ordered Hf₀.₅Ti₀.₅S₂ (space group P-3m1, #164), +2% (0001) biaxial strain; DFT (LDA); elastic strain energy 8.519 meV/atom; half-trace of the in-plane stress tensor (compression negative) 3.486 GPa
BiSb₃Te₆ (space group R3m, #160), -3% (0001) biaxial strain; DFT (LDA); elastic strain energy 13.94 meV/atom; half-trace of the in-plane stress tensor (compression negative) -2.385 GPa
BAlSb₂ (space group R3m, #160), -0.5% (0001) biaxial strain; MACE-MPA-0 (machine-learned potential); elastic strain energy 0.299 meV/atom; half-trace of the in-plane stress tensor (compression negative) -0.397 GPa
Hg₃S₂Te (space group C2, #5), +3.6% (100) biaxial strain; PBE+D3(BJ); elastic strain energy 8.109 meV/atom; half-trace of the in-plane stress tensor (compression negative) 1.224 GPa
indite (iron diindium tetrasulfide), ε_[001] = +3.6%, uniaxial; PET-OMat-S (machine-learned potential); elastic strain energy 5.112 meV/atom; uniaxial tensile stress (negative in compression) 2.144 GPa
Mg5ZnO6 (space group C2/m), +1.5% shear strain between [001] and [010]; PBEsol+U; elastic strain energy 0.598 meV/atom; τ_shear 1.370 GPa
ordered RuGe₀.₅Si₀.₅ (space group P2₁, #4), ε = +1.6% along [001], all other strain components zero; DFT-PBEsol; elastic strain energy 2.868 meV/atom; uniaxial tensile stress (negative in compression) 4.359 GPa
LuBa₂Cu₃O₆ (space group P4/mmm, #123), ε_[001] = +0.8%, uniaxial; PW91; elastic strain energy 0.299 meV/atom; uniaxial tensile stress (negative in compression) 0.786 GPa
lead zirconate titanate 50/50 (space group P4mm, #99), -2.4% (001) biaxial strain; DFT-PBEsol; elastic strain energy 6.970 meV/atom; half-trace of the in-plane stress tensor (compression negative) -3.061 GPa
Se (space group Pm-3m), +1.2% biaxial strain in the (001) plane; PBE+SOC (remark: doubtful); elastic strain energy 3.635 meV/atom
3R-copper aluminum dioxide, +1.6% biaxial strain in (0001), no Poisson relaxation; DFT-PBEsol; elastic strain energy 5.358 meV/atom; half-trace of the in-plane stress tensor (compression negative) 5.620 GPa
MgSeO4 (space group Cmcm), +3% biaxial strain in the (001) plane; DFT-PBE; elastic strain energy 10.86 meV/atom; half-trace of the in-plane stress tensor (compression negative) 4.630 GPa